Simulation summary

According to r²SCAN, a single N-for-O substitution in a low-density model of amorphous InGaZnO4 at 5.24 g/cm³ (remark: a learned potential made the glass; not checked against measurements, and a related check on crystals missed) has a transition energy E(+1/-1), standard deviation over sites of 0.22 eV and a standard deviation over sites of the (+1/-1) transition level above the valence band maximum of 0.23 eV.